| Compound | Case | Method | Remark | ⁷¹Ga C_Q [MHz] | Electric field gradient asymmetry parameter |
|---|---|---|---|---|---|
| low-density amorphous InGaZnO4 (5.24 g/cm³) | Ga atom (bonded to 4 O; 2.71 Å from the defect) at interstitial H (charge -1; as a hydroxyl; nearest metals Ga at 2.5 Å, Ga at 2.7 Å, In at 2.7 Å, Ga at 3.3 Å and Zn at 3.3 Å) | DFT-r2SCAN | such values missed their lab check; a learned potential made the glass; metals trap two of the electrons, and in HSE06 such forms are almost never as stable as charge +1; includes a lasting rearrangement of the glass | 7.0 | 0.85 |